Calculated properties

EAM (force field) run on Co-Cu compound CoCu (R-3m), under 10 GPa pressure finished: mean atomic volume = 11 Å³/atom
TASK run on hafnium nickel sulfide HfNi4S4 (I-42m) finished: DOS within ~0.2 eV of EF = 0.813 states/eV per atom
PBEsol run on CsHgAlP2 (C2/m) finished: hole effective mass (harmonic mean over directions) = 0.530 m0
PBEsol run on K2NiF4-type Ba2O4Zr, under +4.5% shear between [001] and [100] (remark: doubtful) finished: average electron effective mass = 0.53 m0
PBEsol run on ordered BiSe0.2S0.8 (Immm) (remark: without LO-TO splitting) finished: ω_max(Γ) = 218 cm-1
PBEsol run on MoBO4 (I-4), on the lattice of CrBO4 finished: highest spin magnetic moment among all atomic sites = 0.767 μB
HSE06 run on Ta-Sn compound TaSn2 (Fddd) finished: computed E_gap = 0.0 eV
mTASK run on BaLaPSe (R3m), fixed SrLaPSe cell finished: computed smallest valence-to-conduction band gap at the same k-point = 2.012 eV